Compound, Symmetry, System, Theory, Remark, Result
HfZrO4, Pc, "F on O's site next to Ti on Hf's site, an ordered alloy, in its lowest form at each charge", r2SCAN, not checked against measurements, "(0/-1) level relative to the valence band maximum 3.98 eV; pressure dependence of the (0/-1) level above E_V, d(E_T − E_V)/dP 20 meV/GPa; pressure dependence of the (0/-1) level depth below E_C, d(E_C − E_T)/dP -7 meV/GPa"
Mo2C (molybdenum hemicarbide), Pbcn, "Cl_i, stablest site, Cl surrounded by 6 Mo and 3 C atoms, host C shifted off lattice sites, Cl reservoir: Cl2 gas", r²SCAN+rVV10 on rescaled r²SCAN geometries, "not checked against measurements; the lowest interstitial has a host atom off its site, which may take a high barrier to reach; in the undisturbed crystal it would dissolve less, bind to vacancies more strongly and perhaps move faster", heat of solution without zero-point correction 4.72 eV; ΔE_sol (with r2SCAN ZPE correction) 4.77 eV
(111) face of bare rhodium, -, "ordered monolayer of the phosphonic acid C10H6F17O3P (R-PO(OH)2 → RPO3* + H2, R = 1H,1H,2H,2H-perfluorodecyl), grafting density 2.68 molecules/nm², 1 per simulation cell", BEEF-vdW on rev-vdW-DF2 geometries, this kind of calculation missed its lab check; such changes were mostly too negative, work function change upon coating 1.19 eV
"amorphous mixed oxide of indium, gallium and zinc in the atomic proportions 3:1:1", -, "Zn atom (bonded to 4 O at 1.88 to 2.13 Å), pristine structure from quench run 8", LAK on r²SCAN geometries, "such values missed their lab check; a learned potential made the glass; the sign means little, as η is near 1", ⁶⁷Zn NMR quadrupolar coupling parameter C_Q 27.2 MHz
cleavage of the Ge–O bond by HF in water for the Ge(OH)3-OGe(OH)3 cluster model of GeO2, -, "no extra explicit H2O, [etchant] = 1 M, alternative associative pathway, not the lowest found", ωB97M-V/SMD//B3LYP-D4, this method missed its lab check, Δ‡G at 25 °C (greatest increase from the reactants or any preceding local minimum) 82.1 kJ mol⁻¹
reaction Cu(P(CH3)3)Cp(g) + 1/2 N2H4(g) → Cu(s) + CpH(g) + P(CH3)3(g) + 1/2 NHNH(g), -, -, CCSD(T) with measured sublimation enthalpies, -, "change in enthalpy on reaction, ΔH, at 298 K 0.79 eV"
an extra Al atom in amorphous Ru50Ti50, -, "relaxed from the largest voids, mean over sites", r2SCAN, not checked against measurements; a learned potential made the glass, formation energy in the Al-rich limit (bulk Al reference) -0.61 eV; solution energy at the transition state of the lowest-barrier hop (bulk Al reference) 0.73 eV
diamond-cubic Ge, Fd-3m, "P on Ge's site next to S on Ge's site, at the measured lattice, charge +1, C3v symmetry, local vibrational mode: the highest of 2, 2-fold degenerate", HSE06, -, "ω_harm (64-site cell, 1 k-point) 361 1/cm"
Al(acac)(CH3) adsorbed on Al/Cu-terminated η2-CuAl(001) (axes b < c < a), -, acac: acetylacetonate, rev-vdW-DF2, this method missed its lab check, "formation energy referenced to solid Al and gas-phase CH4, H2O and H2 1.96 eV"
α-cristobalite SiO2(101) with 4.9 single silanols per nm², -, "band of the O-H stretch of hydrogen-bonded OH bonded to Hf and Si (mixed with the O-H stretch of hydrogen-bonded OH bonded to Si; one mode per cell) at the reacting site after the step O-HfI3* + H2O → O-HfI2(OH)* + HI (earlier: HfI4 binds at O-H and loses I as HI), 1.6 nm² cell", PBEsol, not checked against measurements; the product may have lower forms, IR intensity per cell from the dynamic dipole normal to the surface 330 km/mol
bare (-111)-oriented monoclinic ZrO2 surface, -, "ordered monolayer of the carboxylic acid C12H24O2 (R-COOH → RCOO* + H*, R = undecyl, H* on a surface anion), grafting density 4.51 molecules/nm², 2 per simulation cell", r²SCAN+rVV10 on rev-vdW-DF2 geometries, not checked against measurements, SAM formation energy per molecule vs the unfunctionalized surface and gas-phase precursor (negative if exothermic) -2.95 eV
Ir (iridium), Fm-3m, "fluorine-oxygen complex with each atom occupying its own iridium vacancy in an off-centre position, supercell of 108 sites, F and O 2.69 Å apart on sites 3.85 Å apart with 2 host neighbours in common, 3 Ir around F, 3 Ir around O", r2SCAN, -, relaxation volume difference ΔΩ_rel (pair minus sum of isolated defects) 1.2 Å3; maximum displacement d_max of the host atoms 0.19 Å; partial charge on fluorine from Bader analysis -0.65 e; shortest fluorine-iridium distance 2.23 Å; F off-site displacement 0.74 Å; partial charge on oxygen from Bader analysis -0.81 e
the reaction CH3CH2CH* → CH3CH2C* + H* on Mo/Si-terminated tetragonal MoSi2(110), -, -, harmonic transition-state theory on rev-vdW-DF2, this method missed its lab check on barriers, "log₁₀ of the forward rate constant k_f (s⁻¹) at 200 °C 12.3; log₁₀ of the forward rate constant k_f (s⁻¹) at 300 °C 12.5; log₁₀ of the forward rate constant k_f (s⁻¹) at 400 °C 12.7; log₁₀(k_−1/s⁻¹), reverse step, per site with θ = 1 for each reacting adsorbate, T = 300 °C 7.4"
"amorphous mixed oxide of indium, gallium and zinc in the atomic proportions 2:3:1", -, "Ga atom (neighbours O at 1.91, 1.94, 1.95 and 2.01 Å; H at 1.65 Å; nearest metal In at 2.87 Å; 1.65 Å from the defect) at an O vacancy with one H 2.0 Å away (charge -1; as H on metal; the missing O was bonded to 1 In and 2 Ga; the metals nearest to the vacant site are In at 1.5 Å, Ga at 2.0 Å, Ga at 2.6 Å, Zn at 3.3 Å and Ga at 3.4 Å)", r²SCAN ΔSCF, "not checked against measurements; a learned potential made the glass; it may ionize in a larger cell; metals trap two of the electrons, and in HSE06 such forms are almost never as stable as charge +1; without the cell's charged background, about 0.2 eV higher per unit of positive charge", Ga 2p core-level shift (CLS) from the mean Ga binding energy in the pristine film -0.64 eV
amorphous gallium zinc oxide with an atomic Ga:Zn ratio of 1:1, -, "Zn atom (bonded to 4 O at 1.91 to 2.07 Å), pristine structure from quench run 5", r²SCAN with semicore states, such values missed their lab check; a learned potential made the glass, ⁶⁷Zn NMR quadrupolar coupling parameter C_Q -23.1 MHz
wurtzite Al0.67Sc0.33N(0001) thin-film capacitor with its top and bottom Mo(110) electrodes shorted together, -, "8 cation planes thick, ordered alloy with zigzag chains of the rarer cation, bcc Mo strained to fit the film, single domain, with Y in place of all the outermost cations at its top interface, polarized away from the top interface, at the interface that the polarization points away from", r²SCAN+rVV10, not checked against measurements; the film reconstructed here, density of atomic contacts across the interface between film-side N and electrode-side Mo 25.3 per nm²; minimum N(film)–Mo(electrode) interatomic distance d_min 1.97 Å; mean contact distance d(N_film–Mo_electrode) 2.17 Å; density of atomic contacts across the interface between film-side Y and electrode-side Mo 42.2 per nm²; minimum Y(film)–Mo(electrode) interatomic distance d_min 2.98 Å; mean contact distance d(Y_film–Mo_electrode) 3.52 Å
InAlP2 (indium aluminum phosphide), P-4m2, Ta_Al, r2SCAN, this charge state isn't settled, "Q_Bader(Ta), q = -1 1.30 e"
amorphous In-Zn oxide (In:Zn = 1:3), -, "In atom (bonded to 6 O; to 5 O without the defect; 3.59 Å from the defect) at an O vacancy holding one H (charge -1; as H on metal; the missing O was bonded to 3 In and 1 Zn; nearest metals In at 1.6 Å, In at 2.0 Å, Zn at 2.3 Å, In at 2.7 Å and In at 3.6 Å)", r2SCAN, "not checked against measurements; a learned potential made the glass; it may ionize in a larger cell; metals trap two of the electrons, and in HSE06 such forms are almost never as stable as charge +1; without the cell's charged background, about 0.2 eV higher per unit of positive charge; with the core hole its sign may differ", "initial-state In 1s core-level shift (CLS) from the mean In binding energy in the defect-free film -0.21 eV; In 1s BE shift (initial state only, same atom, defective minus pristine) -0.10 eV"
substitutional Si on the Sn site in a freestanding puckered SnSe monolayer, -, -, rev-vdW-DF2, not checked against measurements, formation energy when neutral (from diamond-structure Si and α-Sn) 1.01 eV
GaN (gallium mononitride), -, "Pt_Ga, charge +1, spin 1, about Cs symmetry, nucleus: Ga with 4 N at 1.93 to 1.99 Å, 3.16 Å from the atom with the most spin, mean of 2 alike", HSE06, the ground state is unsure, C_Q(⁶⁹Ga) 17.8 MHz; electric field gradient asymmetry parameter 0.42; Voronoi atomic spin population ρ -0.001 electrons; integrated s spin density inside the atomic PAW sphere -0.001 electrons; N_p↑ − N_p↓ in the atom's PAW sphere -0.003 electrons; integrated d spin density inside the atomic PAW sphere 0.002 electrons
first transition state in the aqueous cleavage of the Ti-N bond of TiF3-NHTi(OH)3 (a cluster model of the oxidised surface of a nitride of Ti) by HO2⁻ (keeping its O-O bond), -, "3 further explicit waters, etchant at 1 mol/L, a path on which the metal first binds the new group; at this point: Ti-O forms", B3LYP-D4/C-PCM, -, "Ti–N(leaving group) distance 2.112 Å; imaginary-mode frequency ν_i (magnitude) 93 1/cm; bond-forming Ti–O distance 3.083 Å; ∠(forming bond, bond to LG) 94 degrees"
"aqueous oxidation of the Ge-Ge bond of GeH-Ge at a corner of a ten-atom cage cut from germanium and capped with H, as on a (111) face (a cluster model of germanium) by HO2⁻", -, "reactants plus 3 explicit H2O, etchant conc. 1 M, multistep oxidative route", LC-ωPBE-D3(BJ)/SMD//B3LYP-D4, this method missed its lab check, "Gibbs free energy of association of the separated reactants into the reactant complex at 25 °C 14.8 kJ mol⁻¹; ΔG (separated reactants → intermediate, bond uncleaved, T = 25 °C) 124.3 kJ mol⁻¹; ΔG(25 °C) for separated reactants → TS2 (Ge–Ge and O–O cleavage with Ge–O formation and H transfer) 148.4 kJ mol⁻¹; ΔG of the product complex vs. separated reactants (25 °C) -291.4 kJ mol⁻¹"
an extra Ni atom in borosilicate glass with four B to 15 Si, -, "charge 0, mean over cells' lowest sites", PBEsol on r²SCAN geometries, not checked against measurements; the glass is a bond-switching model, formation energy in the Ni-rich limit (bulk Ni reference) 3.19 eV; solution energy referenced to the isolated Ni atom -2.27 eV
(110) face of bare niobium, -, "ordered monolayer of the thiol C8H18S (R-SH → RS* + ½ H2, R = octyl)", rev-vdW-DF2, this kind of calculation missed its lab check, "grafting density giving the lowest per-molecule energy (of 3.72, 4.34 and 5.21) 4.34 molecules/nm²"
substitutional Y on the Ti site in amorphous Ti35Al15N50, -, avg. over sites, RPBE on r²SCAN geometries, not checked against measurements; a learned potential made the glass; other atoms move most in some hops; some hops end in hardly any well; only 2 sites gave a value; sites were chosen for an easy hop of the host's atom, migration energy for exchange with a neighbouring Ti vacancy 0.40 eV
C_N-doped cubic BN (F-43m) at 3.12% N-site occupancy (2.7×10^21 cm^-3), -, "neutral dopants in a periodic supercell, lattice constants fixed at the undoped r2SCAN values, -43m site symmetry, without SOC", HSE06 on r²SCAN geometries, "not checked against measurements; another form is close in energy, and other methods may prefer it", E_VBM − E_F of the pure host at equal hole concentration with a homogeneous compensating background charge 0.348 eV
reaction Hf(NH2)CpCl* → Hf(NH2)Cl* + (Cp)* on Hf/N-terminated HfN(100), -, -, optB88-vdW//rev-vdW-DF2, the same calculation in rev-vdW-DF2 missed its lab check; a much lower path may exist, "intrinsic activation energy of the surface step, from the adsorbed reactant 1.24 eV"
reaction SiH2I2* → SiHI2* + H* on Si-terminated tetragonal WSi2(112) precovered with 6.4 CH per nm², -, lateral cell area: 1.24 nm², harmonic transition-state theory on RPBE//rev-vdW-DF2, "the surface itself rearranges; the layer rearranges into a higher form than its reference, and a lower one may exist; the saddle is mainly another motion than the bond's breaking; the reactant is unbound in this method, so this means little", log₁₀ of the forward rate constant k_f (s⁻¹) at 200 °C 5.1; log₁₀ of the forward rate constant k_f (s⁻¹) at 300 °C 6.3; log₁₀ of the forward rate constant k_f (s⁻¹) at 400 °C 7.1
the transition state of the gas-phase abstraction SiCl(CH3)3 + CH3 → Si(CH3)3 + CH3Cl, -, doublet path, ωB97X-D3(BJ), -, length of the breaking Si–Cl bond 2.58 Å; Mayer bond order for the Si-Cl bond being cleaved 0.53; r(C–Cl) for the bond being formed 1.92 Å; BO_Mayer(C–Cl) of the forming bond 0.70
amorphous Ga-Zn oxide (Ga:Zn = 5:1), -, "Ga atom (bonded to 4 O; 3.65 Å from the defect) at an O vacancy (charge 0; the missing O was bonded to 2 Ga and 1 Zn; nearest metals Ga at 1.2 Å, Ga at 1.6 Å, Zn at 2.5 Å, Ga at 3.1 Å and Ga at 3.3 Å)", r2SCAN, not checked against measurements; a learned potential made the glass; with the core hole its sign may differ, "initial-state Ga 1s core-level shift (CLS) from the mean Ga binding energy in the defect-free film -0.36 eV; Ga 1s BE shift (initial state only, same atom, defective minus pristine) -0.07 eV"
hexagonal lanthanum sesquioxide, -, "H_i–Al_La pair, charge 0, spin 1/2, about C1 symmetry, nucleus: La with 7 O at 2.33 to 2.76 Å, 6.75 Å from the atom with the most spin", PBEsol on HSE06 geometries, this charge is never the stable one; the cell is far too small for this state, Voronoi atomic spin population ρ 0.007 electrons
O interstitial near the amorphous HfO2/amorphous InGaZnO4 interface, -, "in a-InGaZnO4, 1.6 Å from interface 1, bonded to 1 In, 1 O and 1 Zn for q = 0, to 1 Hf, 1 In and 1 Zn for q = -2", HISS, one site in one model; a metastable level in HSE06; the glass itself may hold the carrier; the same calculation in HSE06 missed its lab check, (0/-1) charge transition level above the VBM of amorphous InGaZnO4 2.77 eV